Task: estimate the DFT (r2SCAN) result for ordered W0.4Mo0.6 [C2/m].
Answer: cell volume per atom 16 Å3/atom

Q: What does RPA@r2SCAN give for H6 La1 Rh1 [R-3m]?
A: The heat of formation is -0.4 eV atom⁻¹.

Q: What does DFT (PBEsol) give for IrRh2CoAl4 [R-3m]?
A: The calculated bandgap energy is 0.0 eV.

Q: What does vdW-DF2 give for C18H12N4 [P-1] (-1.5% biaxial strain in the (001) plane) (remark: doubtful)?
A: The mh* (harmonic average over directions) is 0.869 m₀.

Q: What does rVV10 give for Ge2H6O2S [Cmcm] (remark: without LO-TO splitting)?
A: The ω_max(Γ) is 2126 cm-1.

Q: What does DFT (r2SCAN) give for Pd2 Zn3 [P-3m1] (+1% biaxial strain in the (0001) plane)?
A: The unit-cell edge length a is 4.266 Å, the c is 5.112 Å, the D_calc is 8.429 g/cm3, the mean nearest-neighbour distance is 2.531 Å, the minimum first-shell distance around Zn is 2.517 Å and the maximum first-shell Zn–neighbour separation r_max is 3.047 Å.

Q: What does MACE-MPA-0 (machine-learned potential) give for Mg1 N1 Zr3 [Pm-3m]?
A: The lowest q = 0 optical phonon frequency ν_opt (minus sign if imaginary) is 138.0 cm-1.

Q: What does DFT (PBEsol) give for Hg2 Mg3 Se3 Te2 [Cm]?
A: The average electron effective mass is 0.09 m₀.

Q: What does DFT (PBEsol) give for Co2 Ni8 Rh1 [C2/m]?
A: The cell volume per atom is 11 Å3/atom.

Task: estimate the hybrid DFT (HSE06) result for Al1 Ti5 W4 [P4/mmm].
Answer: heat of formation 0.0 eV atom⁻¹

Task: estimate the B1WC result for C2H10BN [P21/c] (at 1.5 GPa).
Answer: calculated lowest direct band-gap energy E_dir 7.919 eV

Q: What does SevenNet-0 (machine-learned potential) give for UFe4Si4 [I4/m] (remark: not the ground state)?
A: The lowest q = 0 optical phonon frequency ν_opt (minus sign if imaginary) is 71.87 cm-1.

Q: What does DFT-LDA give for Ta2Cr3Fe [R-3m]?
A: The magnetic moment is 0.0 μB/atom.

Q: What does DFT (PBEsol) give for Ge4 Pt2 Ta3 Zr1 [P1]?
A: The DOS near EF (about ±0.4 eV) is 0.389 states/eV per atom.

Task: estimate the DFT (PBEsol) result for Co3 Fe2 Pt1 [P3m1].
Answer: cell volume per atom 12 Å3/atom

Task: estimate the hybrid DFT (HSE06) result for Ba2 Br1 F1 N6 [Pm].
Answer: average nearest-neighbor distance at the 16-coordinate F site 3.523 Å

Task: estimate the r2SCAN+rVV10 result for Cu2 Pd1 Y4 Zn1 [R-3m].
Answer: heat of formation -0.4 eV atom⁻¹

Task: estimate the DFT (PBE) result for C5 Mn11 W6 [C2/m].
Answer: maximum site-projected spin moment 1.590 μB

Task: estimate the DFT (PBEsol) result for Ag1 Ta1 [Cmme].
Answer: compression modulus 159 GPa

Q: What does SevenNet-l3i5 (machine-learned potential) give for B2 Mo1 Pt1 [Pnma]?
A: The G_VRH is 66.58 GPa, the isotropic Young's modulus in the Voigt–Reuss–Hill (VRH) scheme is 181.2 GPa, the Poisson's ratio (Voigt–Reuss–Hill average) is 0.361, the longitudinal sound speed in the polycrystalline material is 5.100 km/s, the transverse elastic wave velocity in the polycrystal is 2.379 km/s and the θD from elastic constants is 358.2 K.

Task: estimate the DFT (r2SCAN) result for Al6 Co8 In1 Si1 [Fmmm] (no spin).
Answer: calculated bandgap energy 0.0 eV

Q: What does PET-OMat-S (machine-learned potential) give for Ge1 Mn8 [I4/mmm] (-0.8% biaxial strain in the (001) plane)?
A: The ΔE vs. the undeformed cell is 0.798 meV atom⁻¹ and the average in-plane stress (σxx + σyy)/2 (tensile > 0) is -1.521 GPa.

Q: What does DFT (r2SCAN) give for Al1 Cr2 Lu1 O6 [R3]?
A: The cell volume per atom is 10 Å3/atom.

Q: What does hybrid DFT (HSE06) give for Ge5 In2 Sn3 Sr4 Zn6 [Fmm2] (+1.5% biaxial strain in the (001) plane)?
A: The cell volume per atom is 24 Å3/atom.

Q: What does evGW@r2SCAN give for stannite Cu2HgSiTe4 [I-42m] (at 4 GPa)?
A: The calculated bandgap energy is 0.7 eV.

Q: What does hybrid DFT (HSE06) give for SrPtF6 [Fm-3m] (+3% biaxial strain in the (001) plane) (remark: doubtful)?
A: The mh* (harmonic average over directions) is 7.039 m₀.

Task: estimate the DFT (PBEsol) result for Al3 Ga1 Se8 Sr2 [Pm].
Answer: heat of formation -1.2 eV atom⁻¹

Q: What does DFT (PBEsol) give for Mg1 S4 Ta2 [Pnnm]?
A: The calculated lowest direct band-gap energy E_dir is 0.860 eV.

Q: What does PBEsol+SOC give for Co6 Hf1 Sn1 [P4/mmm]?
A: The DOS near EF (about ±0.2 eV) is 1.440 states/eV per atom, the maximum site-projected spin moment is 1.169 μB and the maximum absolute m_orb over all atomic sites is 0.087 μB.

Task: estimate the DFT (r2SCAN) result for Fe1 Ni1 Zr4 [I422].
Answer: D_calc 7.143 g/cm3, mean nearest-neighbour distance 2.718 Å, unit-cell edge length a 6.317 Å, c 5.586 Å and average nearest-neighbor distance at the 10-coordinate Fe site 2.733 Å

Q: What does N12 give for Fe7Ni [I4/mmm]?
A: The heat of formation is 0.0 eV atom⁻¹.

Q: What does hybrid DFT (HSE06) give for As2 Cu2 K1 Na1 Rb2 [Pm]?
A: The heat of formation is -0.4 eV atom⁻¹.